First-principles data

r²SCAN gives P substituting for Cu at the Σ5 (310)[001] symmetric tilt grain boundary in fcc Cu (one P atom per 0.20 nm² of boundary, pulled along its normal at 0 K with the lateral lattice held, 40-site bicrystal 3.6 Å across at its narrowest with boundaries 12 Å apart) (remark: not checked against measurements) a gain in theoretical tensile strength over the clean boundary (negative if weakened) of -30.2 %.